DFT results

MgTaRuIr in F-43m, neutral Ir-on-Ru antisite, 32-atom cell, from the pure elements / PBEsol (remark: doubtful: it includes the strain energy of another functional's geometry) / defect formation energy -0.1 eV